Calculations on the (011) surface of non-polar orthorhombic (Pbcn) ZrO2 (with water at a chemical potential of -1.5 eV from a free molecule's energy at 0 K, lowest termination found) with r²SCAN+rVV10 (remark: not checked against measurements; the Pbcn crystal isn't quite a minimum) yield a water coverage of 5.2 H2O per nm². Calculations on the (001) surface of θ (C2/m) Al2O3 (with water at a chemical potential of -1.5 eV from a free molecule's energy at 0 K, lowest termination found) with r²SCAN+rVV10 (remark: not checked against measurements) yield a water coverage of 5.9 H2O per nm². Calculations on the (100) facet of polar orthorhombic Hf<sub>0.5</sub>Zr<sub>0.5</sub>O<sub>2</sub> (space group Pca21) (polar axis c, with water at a chemical potential of -1.0 eV from a free molecule's energy at 0 K, lowest termination found) with r²SCAN+rVV10 (remark: not checked against measurements) yield a water coverage of 3.9 H2O per nm². Calculations on the (211) surface of antipolar orthorhombic (Pbca) HfO2 (long axis a, with water at a chemical potential of -1.5 eV from a free molecule's energy at 0 K, lowest termination found) with r²SCAN+rVV10 (remark: not checked against measurements) yield a water coverage of 4.5 H2O per nm². With r²SCAN+rVV10, we obtain for the (110) surface of anatase (I41/amd) TiO2 (with water at a chemical potential of -1.0 eV from a free molecule's energy at 0 K, lowest termination found) (remark: not checked against measurements) a water coverage of 3.9 H2O per nm².